First-principles data

GGA-PBEsol gives diffusion of Fe along the boundary of a Σ7 (321)[1̄11] symmetric tilt bicrystal of fcc Al (remark: the same calculation in r2SCAN missed its lab check) a migration barrier of the Fe interstitial or interstitialcy (along [-111]) of 1.38 eV and a migration barrier of the Fe interstitial or interstitialcy (along [1-45]) of 1.38 eV.